Relaxed structures from a DFT study of the ligand transfer F* + Si(CH3)4 → CH3* + SiF(CH3)3, which hands CH3 to the added Al atom (originally bonded to 5 F) on α-AlF3(01-12) with one added AlF3 unit

They can include metastable forms and reference structures, such as a clean host or a free molecule. Learned potentials proposed many of the starting structures, and made any amorphous part.

A slab (Al49C4F147H12Si), relaxed in r2SCAN+rVV10 with the first 56 atoms held:
213
Lattice="13.872 0 0 0.5614 13.8607 0 0 0 30" pbc="T T F"
F 6.68 0.451 6
F 13.616 0.451 6.001
F 3.353 3.916 6
F 10.285 3.914 6.001
F 6.958 7.379 6.001
F 13.898 7.383 6
F 3.633 10.847 6
F 10.57 10.849 6
F 1.965 0.369 7.363
F 8.901 0.369 7.363
F 3.991 1.794 7.396
F 10.927 1.794 7.397
F 5.574 3.834 7.363
F 12.509 3.834 7.362
F 0.663 5.26 7.395
F 7.6 5.259 7.396
F 2.246 7.3 7.363
F 9.181 7.299 7.362
F 4.272 8.725 7.396
F 11.207 8.725 7.395
F 5.854 10.765 7.363
F 12.791 10.765 7.363
F 0.944 12.19 7.396
F 7.88 12.19 7.396
Al 0.153 0.141 7.579
Al 7.089 0.141 7.579
Al 3.762 3.606 7.579
Al 10.697 3.606 7.58
Al 0.434 7.072 7.579
Al 7.37 7.071 7.579
Al 4.042 10.536 7.579
Al 10.978 10.537 7.579
Al 3.605 0.18 7.966
Al 10.541 0.18 7.967
Al 0.277 3.646 7.966
Al 7.214 3.645 7.967
Al 3.886 7.111 7.966
Al 10.822 7.111 7.965
Al 0.559 10.576 7.966
Al 7.494 10.576 7.966
F 6.93 1.913 8.076
F 13.866 1.913 8.076
F 2.002 3.298 8.083
F 8.938 3.297 8.086
F 3.603 5.378 8.076
F 10.539 5.378 8.075
F 5.611 6.763 8.085
F 12.546 6.763 8.082
F 7.211 8.843 8.075
F 14.147 8.843 8.077
F 2.283 10.227 8.084
F 9.219 10.228 8.083
F 3.883 12.308 8.076
F 10.819 12.308 8.077
F 5.891 13.693 8.084
F 12.827 13.693 8.084
F 11.075 3.345 9.424
F 0.804 6.804 9.428
F 7.753 6.804 9.426
F 4.393 10.276 9.423
F 11.32 10.275 9.419
F 8.043 13.727 9.415
F 4.117 3.372 9.462
F 1.075 13.759 9.459
F 3.262 0.597 9.598
F 10.237 0.61 9.617
F 6.901 4.065 9.618
F 13.862 4.057 9.626
F 3.574 7.478 9.623
F 10.511 7.538 9.617
F 7.234 11.006 9.616
F 14.149 11.022 9.603
F 5.462 0.597 10.803
F 12.391 0.61 10.933
F 0.668 2.017 10.948
F 7.613 2.009 10.886
F 9.061 4.066 10.877
F 11.21 5.488 10.884
F 5.743 7.508 10.878
F 12.67 7.54 10.897
F 0.954 8.941 10.869
F 7.931 8.937 10.9
F 4.56 12.393 10.899
F 11.482 12.418 10.886
F 2.133 4.084 10.971
F 4.28 5.458 10.997
F 2.41 10.984 11.007
F 9.353 11.016 10.964
Al 7.2 0.271 11.126
Al 10.811 3.748 11.14
Al 0.553 7.207 11.148
Al 7.492 7.201 11.144
Al 11.094 10.675 11.142
Al 0.273 0.277 11.214
Al 3.88 3.724 11.229
Al 4.185 10.638 11.162
Al 3.744 0.276 11.292
Al 0.671 10.671 11.321
Al 10.672 0.29 11.355
Al 7.35 3.737 11.355
Al 0.41 3.751 11.376
Al 4.024 7.194 11.367
Al 10.955 7.216 11.352
Al 7.637 10.668 11.365
F 5.919 10.271 11.518
F 12.793 10.314 11.501
F 3.469 2.023 11.576
F 10.413 2.054 11.616
F 5.613 3.386 11.622
F 12.521 3.432 11.615
F 7.106 5.5 11.625
F 14.014 5.52 11.621
F 2.262 6.876 11.631
F 9.207 6.873 11.622
F 3.756 8.937 11.565
F 10.689 8.977 11.626
F 7.36 12.436 11.616
F 14.292 12.423 11.611
F 2.568 13.789 11.622
F 9.475 13.814 11.608
F 6.88 0.729 12.873
F 10.49 4.225 12.878
F 7.176 7.668 12.886
F 14.122 7.683 12.9
F 4.093 10.944 12.89
F 10.944 11.138 12.919
F 4.263 0.146 12.975
F 13.866 0.69 12.964
F 3.637 4.039 13.023
F 11.025 0.021 13.077
F 0.759 3.516 13.1
F 7.747 3.46 13.081
F 11.342 6.944 13.079
F 4.424 7.002 13.091
F 0.767 10.328 13.059
F 7.96 10.428 13.112
F 2.138 0.785 14.298
F 1.133 12.462 14.254
F 9.018 0.66 14.422
F 11.182 2.167 14.417
F 5.736 4.084 14.429
F 12.625 4.15 14.441
F 7.882 5.608 14.429
F 2.39 7.612 14.445
F 9.325 7.586 14.428
F 11.518 9.09 14.388
Al 7.276 0.41 14.523
Al 10.891 3.902 14.526
F 0.924 5.634 14.484
Al 7.58 7.345 14.533
Al 0.655 7.366 14.549
F 4.662 9.057 14.549
F 3.827 12.522 14.537
F 8.151 12.544 14.479
F 2.563 10.275 14.632
Al 11.207 10.815 14.595
F 6.001 11.128 14.605
Al 3.834 0.337 14.732
Al 0.406 0.379 14.691
F 4.24 2.067 14.699
Al 4.263 10.782 14.676
Al 3.999 3.859 14.779
Al 0.881 10.762 14.825
Al 10.796 0.421 14.903
Al 0.509 3.862 14.922
Al 7.472 3.859 14.911
Al 4.17 7.349 14.924
Al 11.092 7.346 14.901
F 12.954 11.018 14.946
Al 7.758 10.794 14.972
F 5.619 0.043 15.093
F 12.562 0.067 15.084
F 0.173 2.092 15.127
F 2.28 3.562 15.131
F 9.272 3.555 15.109
F 3.801 5.594 15.069
F 10.756 5.551 15.146
F 5.975 6.984 15.143
F 12.889 7.047 15.11
F 9.574 10.456 15.089
F 11.01 12.476 15.124
F 7.133 2.042 15.157
F 7.446 8.989 15.154
F 0.52 9.005 15.253
F 1.563 13.74 16.325
F 3.951 11.199 16.442
F 3.437 0 16.454
F 10.495 0.827 16.493
F 0.216 4.266 16.525
F 7.227 4.263 16.514
F 3.865 7.718 16.531
F 10.819 7.804 16.482
F 1.363 11.314 16.459
F 4.354 3.677 16.604
F 7.608 11.177 16.587
Al 2.756 12.507 17.002
H 1.893 5.174 17.742
H 2.111 2.176 17.906
H 3.313 6.233 17.957
Si 3.882 3.847 18.251
C 2.81 5.334 18.315
H 3.585 1.401 18.525
C 2.955 2.288 18.59
H 6.047 4.867 18.786
H 6.128 3.116 18.933
C 2.747 12.518 18.919
C 5.497 3.986 19.12
H 2.399 11.562 19.316
H 3.748 12.687 19.324
H 2.096 13.296 19.323
H 2.517 5.5 19.356
H 2.544 2.332 19.603
H 5.334 4.067 20.197

A slab (Al49CF146H3), relaxed in r2SCAN+rVV10 with the first 56 atoms held:
199
Lattice="13.872 0 0 0.5614 13.8607 0 0 0 30" pbc="T T F"
F 6.68 0.451 6
F 13.616 0.451 6.001
F 3.353 3.916 6
F 10.285 3.914 6.001
F 6.958 7.379 6.001
F 13.898 7.383 6
F 3.633 10.847 6
F 10.57 10.849 6
F 1.965 0.369 7.363
F 8.901 0.369 7.363
F 3.991 1.794 7.396
F 10.927 1.794 7.397
F 5.574 3.834 7.363
F 12.509 3.834 7.362
F 0.663 5.26 7.395
F 7.6 5.259 7.396
F 2.246 7.3 7.363
F 9.181 7.299 7.362
F 4.272 8.725 7.396
F 11.207 8.725 7.395
F 5.854 10.765 7.363
F 12.791 10.765 7.363
F 0.944 12.19 7.396
F 7.88 12.19 7.396
Al 0.153 0.141 7.579
Al 7.089 0.141 7.579
Al 3.762 3.606 7.579
Al 10.697 3.606 7.58
Al 0.434 7.072 7.579
Al 7.37 7.071 7.579
Al 4.042 10.536 7.579
Al 10.978 10.537 7.579
Al 3.605 0.18 7.966
Al 10.541 0.18 7.967
Al 0.277 3.646 7.966
Al 7.214 3.645 7.967
Al 3.886 7.111 7.966
Al 10.822 7.111 7.965
Al 0.559 10.576 7.966
Al 7.494 10.576 7.966
F 6.93 1.913 8.076
F 13.866 1.913 8.076
F 2.002 3.298 8.083
F 8.938 3.297 8.086
F 3.603 5.378 8.076
F 10.539 5.378 8.075
F 5.611 6.763 8.085
F 12.546 6.763 8.082
F 7.211 8.843 8.075
F 14.147 8.843 8.077
F 2.283 10.227 8.084
F 9.219 10.228 8.083
F 3.883 12.308 8.076
F 10.819 12.308 8.077
F 5.891 13.693 8.084
F 12.827 13.693 8.084
F 11.071 3.344 9.426
F 4.136 3.36 9.421
F 0.804 6.805 9.43
F 7.747 6.805 9.43
F 4.39 10.29 9.435
F 11.321 10.274 9.419
F 8.037 13.729 9.417
F 1.077 13.761 9.463
F 3.269 0.575 9.605
F 10.24 0.608 9.618
F 6.894 4.065 9.616
F 13.841 4.056 9.622
F 3.582 7.482 9.626
F 10.514 7.534 9.618
F 7.236 11.002 9.617
F 14.158 11.021 9.605
F 5.458 0.599 10.82
F 12.393 0.61 10.94
F 0.665 2.019 10.943
F 7.599 2.007 10.887
F 2.121 4.092 10.902
F 9.054 4.062 10.874
F 11.208 5.485 10.888
F 5.742 7.505 10.899
F 12.673 7.538 10.905
F 0.961 8.941 10.873
F 7.933 8.933 10.904
F 11.484 12.416 10.887
F 4.282 5.461 10.96
F 2.416 10.986 11.022
F 9.355 11.014 10.966
F 4.565 12.401 10.966
Al 7.199 0.266 11.131
Al 3.869 3.732 11.146
Al 10.806 3.746 11.144
Al 11.097 10.672 11.144
Al 0.274 0.278 11.221
Al 0.556 7.208 11.153
Al 7.494 7.2 11.151
Al 4.188 10.634 11.181
Al 3.743 0.289 11.316
Al 7.343 3.735 11.349
Al 0.674 10.671 11.327
Al 10.673 0.287 11.358
Al 0.404 3.751 11.367
Al 4.025 7.19 11.381
Al 10.957 7.213 11.357
Al 7.64 10.663 11.37
F 3.45 2.048 11.53
F 5.922 10.265 11.518
F 12.796 10.312 11.498
F 10.41 2.051 11.616
F 5.59 3.396 11.608
F 12.518 3.431 11.62
F 7.101 5.496 11.625
F 14.016 5.518 11.619
F 2.266 6.864 11.63
F 9.208 6.868 11.623
F 3.757 8.928 11.578
F 10.69 8.974 11.626
F 7.361 12.432 11.616
F 14.296 12.425 11.613
F 2.571 13.801 11.638
F 9.475 13.813 11.605
F 6.882 0.718 12.879
F 3.566 4.069 12.93
F 10.474 4.218 12.881
F 7.178 7.663 12.894
F 14.141 7.685 12.906
F 4.103 10.906 12.914
F 10.948 11.133 12.918
F 4.252 0.286 13.017
F 13.88 0.694 12.972
F 11.026 0.021 13.078
F 0.784 3.508 13.086
F 7.731 3.451 13.072
F 11.343 6.936 13.08
F 4.401 6.959 13.119
F 0.768 10.335 13.063
F 7.959 10.424 13.115
F 2.149 0.805 14.334
F 1.144 12.468 14.263
F 9.017 0.648 14.418
F 11.164 2.165 14.432
F 5.691 4.033 14.374
F 12.618 4.138 14.403
F 0.919 5.623 14.43
F 7.857 5.593 14.409
F 9.325 7.561 14.433
F 11.522 9.081 14.38
Al 7.278 0.402 14.532
Al 10.882 3.898 14.531
Al 7.581 7.335 14.543
F 2.401 7.561 14.492
F 3.888 12.537 14.516
F 8.136 12.537 14.483
Al 3.949 3.867 14.601
Al 0.659 7.356 14.561
F 4.637 9.038 14.614
F 2.559 10.285 14.641
Al 11.209 10.805 14.596
F 6.004 11.1 14.629
Al 0.407 0.384 14.707
Al 4.262 10.78 14.704
Al 3.832 0.355 14.795
Al 0.879 10.764 14.835
Al 10.792 0.412 14.909
F 4.221 2.131 14.917
Al 7.456 3.849 14.899
Al 0.496 3.874 14.917
Al 11.097 7.339 14.907
F 12.954 11.014 14.943
Al 4.174 7.322 14.992
Al 7.763 10.782 14.987
F 5.615 0.065 15.11
F 12.561 0.074 15.082
F 7.136 2.04 15.141
F 0.179 2.105 15.124
F 2.3 3.593 15.135
F 9.254 3.568 15.116
F 12.894 7.036 15.111
F 9.576 10.444 15.083
F 11.009 12.467 15.118
F 3.871 5.509 15.166
F 10.763 5.544 15.154
F 5.976 6.976 15.154
F 0.527 8.999 15.245
F 7.453 8.978 15.162
F 1.544 13.74 16.339
F 10.483 0.808 16.497
F 0.198 4.317 16.496
F 7.115 4.262 16.474
F 10.823 7.812 16.48
F 3.925 11.222 16.45
F 1.341 11.312 16.471
F 3.974 13.852 16.492
F 3.842 7.632 16.593
F 7.628 11.174 16.597
Al 2.722 12.509 17.05
C 2.708 12.522 18.962
H 2.354 11.572 19.366
H 3.709 12.69 19.363
H 2.061 13.307 19.36
